DFT results

rhombohedral K2Na2BeP2 (R-3m) by r2SCAN+rVV10 => crystallographic density Dx 1.70 g/cm³, E_coh 2.62 eV atom⁻¹
monoclinic Sc3Ta2N6 (C2/m) by GGA-PBEsol => crystallographic density Dx 7.68 g/cm³, DOS at the Fermi level 0.19 per eV per atom
ThCr2Si2-type BaZn2P2 by r2SCAN+rVV10 => crystallographic density Dx 5.23 g/cm³, energy above the lowest-energy combination of other phases 26 meV atom⁻¹, E_coh 3.36 eV atom⁻¹
ScHf3Cd4 (I4/mmm) by r²SCAN => crystallographic density Dx 10.17 g/cm³, E_coh 3.46 eV atom⁻¹, DOS at the Fermi level 0.536 per eV per atom
orthorhombic aluminum vanadate (Cmcm) by r2SCAN+rVV10 => crystallographic density Dx 3.69 g/cm³, E_coh 6.23 eV atom⁻¹
hexagonal CaZnNI (P63mc) by r²SCAN => crystallographic density Dx 5.10 g/cm³, energy above the lowest-energy combination of other phases 336 meV atom⁻¹, E_coh 3.10 eV atom⁻¹
tetragonal KSi2P3 (P-4m2) by r²SCAN => crystallographic density Dx 2.45 g/cm³, DOS at the Fermi level 0.15 per eV per atom
Ca3Co(CN)3 (R-3c) by r²SCAN => crystallographic density Dx 2.78 g/cm³, energy above the lowest-energy combination of other phases 92 meV atom⁻¹, E_coh 5.45 eV atom⁻¹